SrIn$_{2}$As$_{2}$ in P6$_{3}$/mmc, no. 194, -2.4% uniaxial strain parallel to [11$\bar{2}$0] / GGA-PBEsol / lowest optical phonon frequency at Γ (imaginary shown as negative): 30.02 1/cm